crystal & case & method & remark & mean energy of the minority-spin Sb p level in the conduction band (above the valence band edge) [eV] & bottom of the minority-spin Sb p level in the conduction band (above the valence band edge) [eV] & top of the minority-spin Sb p level in the conduction band (above the valence band edge) [eV] & filling of the minority-spin Sb p level in the conduction band [%] & share on Sb of the minority-spin Sb p level in the conduction band [%] \\
\hline
MgZnO$_{2}$ (Pmc21) with 12.5% of the Mg sites occupied by Sb (2.6×10²¹ cm⁻³) & ordered alloy, neutral dopant supercell, cell not relaxed after doping (undoped r2SCAN lattice), m site, no spin-orbit & TASK on r2SCAN geometries & not checked against measurements; the host is distorted throughout the cell; another form is close in energy, and other methods may prefer it & 5.25 & 4.37 & 7.13 & 0.0 & 42 \\